DFT results

Compound	System	Theory	Remark	Result
Co-site Si at the Σ11 symmetric tilt grain boundary with (113) boundary plane and [1-10] tilt axis in fluorite CoSi2	Γ = 1/0.94 nm⁻² (antisite atoms)	PBEsol	not checked against measurements; the fracture surfaces are metastable	Rice-Wang change in the work of separation per antisite atom (negative if embrittling) (antisite atom left where the cleavage finds it) -1.04 eV
Ni on an Al site at the Σ9 (221)[1-10] symmetric tilt grain boundary of CsCl-structured NiAl	Γ = 1/0.74 nm⁻² (antisite atoms)	PBEsol	not checked against measurements; the cut leaves faces that lie above the crystal's plain ones	Rice-Wang change in the work of separation per antisite atom (negative if embrittling) (antisite atom at its most stable site on either fracture surface) 0.03 eV
Si substituting for Mo at the coincidence interface of tetragonal MoSi2(110) with β-Si3N4(0001)	antisite areal density 1/0.53 nm⁻², 3:1 coincidence-site supercell, twisted by 29.9°, with 3.1% and 2.8% strain on Si3N4	PBEsol	the same calculation in r2SCAN missed its lab check; an idealized interface, with no sites tried inside the Si3N4; the two sides sheared, so it depends on the coverage; the fracture surfaces are metastable	Rice-Wang change in the work of separation per antisite atom (negative if embrittling) (antisite atom on the MoSi2 fracture surface) -0.02 eV
Si substituting for Co at the coincidence interface of B20 CoSi(001) with Ta-terminated WC-type TaN(0001)	antisite areal density 1/1.54 nm⁻², 8:21 coincidence-site supercell, twisted by 0°, with -0.5% and -1.5% strain on TaN	r²SCAN	this method missed its lab check; an idealized interface, with no sites tried inside the TaN; the host has moments that may be an artifact; the interface was relaxed in a higher electronic state; the conductor would break within itself first	Rice-Wang change in the work of separation per antisite atom (negative if embrittling) (antisite atom on the CoSi fracture surface) -0.55 eV; change in the work of separation per area (antisite atom on the CoSi fracture surface) -0.06 J/m²